{"compound": "MgBeSi2As3P", "space_group": "P1", "method": "DFT (r2SCAN)", "formation energy [eV/atom]": -0.34}
{"compound": "MgAgP", "space_group": "F-43m", "system": "(110) face, 10.7 Å thick film", "method": "rSCAN", "remark": "doubtful: it includes the strain energy of another functional's geometry", "surface energy [J/m2]": 0.77}
{"compound": "Co4Ni3Ag", "space_group": "P-4m2", "method": "DFT (r2SCAN)", "lattice constant a [Å]": 3.620, "lattice constant c [Å]": 7.001}
{"compound": "Pd3Ni3Ag2AuIn6", "space_group": "R3", "method": "PET-OMat-S (machine-learned potential)", "bulk modulus [GPa]": 97}
{"compound": "RuIn3", "system": "(100)-cut slab, t ≈ 10 Å, outermost In atoms replaced with Tl", "method": "vdW-DF", "remark": "doubtful", "work function [eV]": 3.73}
{"compound": "Sr3Au4Cu2", "space_group": "C2/m", "method": "DFT (r2SCAN)", "lattice constant a [Å]": 11.36, "lattice constant b [Å]": 4.535, "lattice constant c [Å]": 8.897}
{"compound": "Cs2SnHgBr6", "space_group": "R-3", "method": "DFT (PBEsol)", "lattice constant a [Å]": 7.999, "lattice constant c [Å]": 19.34}
{"compound": "NiPtO3", "space_group": "R-3", "method": "DFT (PBEsol)", "remark": "not the ground state", "mean electron effective mass [m_e]": 2.58}